Within LAK, SnTaSr2O6 (space group Fm-3m) is found to have a DOS near E_F (about ±0.2 eV) of 0.195 states/eV per atom.
Ga4NPAs2 (space group I-4) (+2% biaxial strain in the (001) plane) was studied in DFT (PBEsol), where its strain-induced change in total energy equals 6.177 meV/atom and its mean biaxial stress (tension positive) equals 2.605 GPa.
HfTa2NbN4 (space group P-6m2) (+3.6% biaxial strain in the (0001) plane, other dimensions held) was studied in DFT (PBEsol), where its DOS near E_F (about ±0.2 eV) equals 0.265 states/eV per atom, its strain-induced change in total energy equals 64.86 meV/atom and its mean biaxial stress (tension positive) equals 25.15 GPa.
Within GFN1-xTB (tight binding), SiGe (space group P1) (at 5 GPa) is found to have a cell volume per atom of 19.8 Å3/atom.